Calculated properties

- wurtzite aluminum nitride [P63mc], (B(Al)–Hf(Al)) defect complex, charge -1, C1 symmetry: PBEsol at r2SCAN's lattice (remark: the ground state's spin is unsure) mean distance from B to 3 N neighbours (for the defect's B) 1.634 Å